cubic InP (indium monophosphide) (F-43m, No. 216), under uniaxial tension along [110], all other stress components relaxed
functional: HSE06 on r²SCAN geometries
remark: on a coarse k-mesh that may miss the band edges
band gap (at r2SCAN's highest stress): 0.38 eV

Cu (Fm-3m), N-N pair (interstitial N), 108-site supercell, 2.74 Å apart, sharing 2 host neighbours, each N beside 6 Cu
functional: r²SCAN
remark: not checked against measurements
binding energy (positive if they attract): -0.251 eV

hafnium-alloyed rutile TiO₂ containing 1 Hf in place of Ti per 8 formula units, C2/m, cell relaxed at zero pressure
functional: r²SCAN+rVV10
remark: not checked against measurements
share of O in the valence band edge: 0.98
share of Ti in the conduction band edge: 0.95

TiN(111)/o-Hf₀.₅Zr₀.₅O₂/TiN(111) capacitor with 5.6 excess O atoms/nm², added C atom (bonded to 3 Ti at 2.09 to 2.17 Å and 2 Zr at 2.17 to 2.82 Å; 1.4 Å outside the electrode's outer plane that the polarization points away from) at C on O's site (1.4 Å outside the electrode's outer plane that the polarization points away from) in a stack
functional: r²SCAN
remark: one small model of the interface; the oxide has a head-to-head domain wall
Bader charge of C (ground state): -1.91 e

AlN(0001) with NH₂ on three of every four top Al atoms and NH₃ on the fourth, with adsorbed H₂S, coverage 1.00 × 10¹⁴ cm⁻², molecular state
functional: r²SCAN+rVV10
remark: not checked against measurements; the slab has an unscreened polarization field
adsorption energy (negative if bound): -0.27 eV

β-Si₃N₄(0001) (NH₂: 6.0 nm⁻², NH: 6.0 nm⁻²), band of the Si-N stretch of NH2 bonded to Si (mixed with the motion of the slab's own bonds; 3 modes per cell) at the reacting site before the step N-H* + Hf(NEtMe)4 → N-Hf(NEtMe)3* + HNEtMe, 1.5 nm² per periodic cell
functional: PBEsol
remark: not checked against measurements; rough, from few k-points
infrared intensity (per cell, summed over both in-plane directions): 150 km/mol

low-density amorphous structure of InGaZnO₄ at 5.53 grams per cubic centimetre, O atom (bonded to 1 Ga and 2 Zn; 1.96 Å from the defect) at interstitial H (charge +1; as a hydroxyl; nearest metals Zn at 2.5 Å, Ga at 2.5 Å, Zn at 2.5 Å, Ga at 2.7 Å and Zn at 3.0 Å)
functional: r²SCAN
remark: such values missed their lab check; a learned potential made the glass
quadrupole coupling C_Q of ¹⁷O: -3.45 MHz
field-gradient asymmetry η: 0.84

free-standing (101) slab of tetragonal (P42/nmc) HfO₂ with 6 cation layers, indexed on a 3.6 × 3.6 × 5.2 Å cell, bare, doped with 1 Ta for Hf and 1 N for O per 45 Å² cell, dopants in the second cation layer
functional: one-shot HSE06 on r²SCAN+rVV10 orbitals and geometries
remark: the same calculation in r2SCAN+rVV10 missed its lab check; includes the doped film's leaving its phase; the doped film is only metastable with the dopants in the middle
segregation energy from the film's middle (negative if favorable): -1.318 eV per Ta

tetragonal (P42/nmc) ZrO2 with Ti on 6.25% of the cation sites, clamped to the polar phase's (001) plane at 0% biaxial strain, in its own lowest orientation, one quasi-random Zr30Ti2O64 cell
functional: r²SCAN+rVV10
density: 5.947 g/cm³
effective polar phonon frequency: 209 cm-1

the gas-phase dissociative ionization e⁻ + PtCl2(CO) → PtCl2⁺ + CO + 2 e⁻
functional: r²SCAN-D4//ωB97X-D3(BJ)
remark: not checked against measurements
thermochemical threshold energy at 0 K: 12.21 eV

a free-standing (11-20) film of 8 cation layers cut from α (corundum, R-3c) Al2O3, indexed on a 4.8 × 4.8 × 13.0 Å cell, bare
functional: r²SCAN+rVV10
remark: not checked against measurements
surface stress along the cell's 5.12 Å edge (positive if tensile): 0.50 N/m
surface stress perpendicular to the cell's 5.12 Å edge (positive if tensile): 3.36 N/m
magnitude of the shear surface stress along the cell's 5.12 Å edge: 1.27 N/m

H₂O/a-SiO₂ (dried surface, strained exposed Si, 1.4 free OH nm⁻²), coverage 0.69 × 10¹⁴ cm⁻², molecular state
functional: RPA+rSE@PBEsol//r²SCAN+rVV10
remark: the same calculation in CCSD(T)-corrected RPA+rSE missed its lab check; one small patch, and a learned potential made the glass; the surface is metastable, as it has a lower form; at best metastable, as a reacted form is lower in r2SCAN+rVV10
adsorption energy (negative if bound): -1.07 eV

reaction WF₄⁺(g) → WF₃(g) + F⁺(g)
functional: ωB97M-V//ωB97X-D3(BJ)
remark: not checked against measurements; a ground state's spin is unsure
dissociation energy at 0 K: 13.87 eV

gaseous TaCl2Br3, name: tribromodichlorotantalum
functional: ωB97M-V//ωB97X-D3(BJ)
Ta 5d share of the extra electron's orbital in the relaxed anion: 68 %
Br 4p share of the extra electron's orbital in the relaxed anion: 18 %
Cl 3p share of the extra electron's orbital in the relaxed anion: 8 %
share of the extra electron's orbital in the relaxed anion that lies outside the free atoms' occupied shells: 6 %
root-mean-square radius of the extra electron's orbital in the relaxed anion: 1.8 Å

ScCl₂ + Cl⁻ channel of DEA to gaseous ScCl₃
functional: B2GP-PLYP-D3(BJ)//ωB97X-D3(BJ)
remark: not checked against measurements
thermochemical threshold energy at 0 K: 1.80 eV

gas-phase reaction GaF3(SMe2) → GaF3 + Me2S
functional: a collision-limit estimate on ωB97M(2)//PBE0-D3(BJ)
remark: not checked against measurements
log10 of an upper bound on the high-pressure rate constant in s⁻¹ (200 °C): 3.5
log10 of an upper bound on the high-pressure rate constant in s⁻¹ (300 °C): 6.0
log10 of an upper bound on the high-pressure rate constant in s⁻¹ (400 °C): 7.7

fcc calcium metal, orientation-averaged, single crystal, diffuse surface scattering (p = 0)
functional: RPBE + a Boltzmann size-effect model
remark: not checked against measurements
square-wire resistivity at 295 K (5 nm wide): 30.7 μΩ cm
square-wire resistivity at 295 K (10 nm wide): 18.7 μΩ cm
square-wire resistivity at 295 K (20 nm wide): 12.6 μΩ cm
square-wire resistivity at 295 K (50 nm wide): 8.83 μΩ cm

hydroxylated monoclinic HfO2(-111), with 2.3 terminal OH and 2.3 bridging OH per nm², C atom (in C6H15HfN2; bonded to 3 H and C; C-C 1.53 Å) of the adsorbed product of the step O-Hf(NEtMe)3* → O-Hf(NEtMe)(NMeCHMe)* + HNEtMe (earlier: Hf(NEtMe)4 binds at O-H and loses NEtMe as HNEtMe), coverage 0.76 per nm²
functional: HSE06 ΔSCF on r²SCAN+rVV10 geometries
remark: its lab check passed, but had no case like this; the product may have lower forms
core-level C 1s binding energy (from the vacuum level of the adsorbate-free surface, calibrated to one measured line): 290.48 eV

4H-carborundum, Ru interstitial
functional: HSE06
remark: a lower state may be missing; this method missed its lab check on levels
emission width at 300 K (hole capture at charge +1): 0.45 eV

SiH₃* dissociation to SiH₂* + H* on the CoSi(100) surface exposing both Co and Si
functional: r²SCAN+rVV10//rev-vdW-DF2
remark: not checked against measurements; the slab's lower magnetic state isn't used
reaction energy (each species adsorbed separately): -0.02 eV

reaction 3 Pt(MeCp)(CH3)3(g) + SiHCl3(g) → Pt3Si(s) + 3 cyclo[C(CH2)CHCHCHCH](g) + 2 C2H4(g) + 5 CH4(g) + 3 HCl(g)
functional: rev-vdW-DF2
remark: this method missed its lab check, putting depositions too far uphill
electronic reaction energy: -0.92 eV
reaction free energy with each gas at 1 bar (200 °C): -7.12 eV
reaction free energy with each gas at 1 bar (300 °C): -8.27 eV
reaction free energy with each gas at 1 bar (400 °C): -9.40 eV

neutral aqueous hydrolysis of Ga(OH)₂(H₂O)–AsH₂ (a cluster mimicking GaAs) at the Ga–As bond, no further explicit waters, etchant at 1 mol/L, hydrolysis
functional: ωB97M-V/C-PCM//B3LYP-D4
remark: this method missed its lab check; includes the metal's uptake of water; the metal may hold too few waters
Gibbs energy of the reactant complex relative to the separated reactants (25 °C): 0.7 kJ/mol
Gibbs energy of the first transition state relative to the separated reactants (2 H transfers, 25 °C): 103.3 kJ/mol
Gibbs energy of the intermediate relative to the separated reactants (with the bond whole and no new group other than water on the metal, 25 °C): 44.3 kJ/mol
Gibbs energy of the product complex relative to the separated reactants (25 °C): 32.1 kJ/mol

reaction Hf(CH3NCH2)(N(CH3)2)* → Hf(N(CH3)2)* + CH3NCH2* on Si-terminated HfSi(210) (axes b < c < a)
functional: harmonic transition-state theory on optB88-vdW//rev-vdW-DF2
remark: the same calculation in rev-vdW-DF2 missed its lab check on barriers
log10 of the forward rate constant in s⁻¹ (200 °C): -3.8
log10 of the forward rate constant in s⁻¹ (300 °C): -0.6
log10 of the forward rate constant in s⁻¹ (400 °C): 1.6
log10 of the backward rate constant in s⁻¹ (300 °C, per site at unit coverages): 11.5

clean ruthenium (0001) surface, H2O adsorbed on a full inhibitor layer of trimethoxy(propyl)silane (bound by Si(nPr)(OMe)3 → SiC6H15O3* + ½ H2; 1.9 per nm²), in-plane cell area 1.57 nm²
functional: r²SCAN+rVV10
shortest distance from the molecule's O to the surface's Ru: 2.25 Å
shortest distance from the molecule's H to the surface's O: 1.73 Å
net Bader charge of the adsorbed molecule: 0.03 e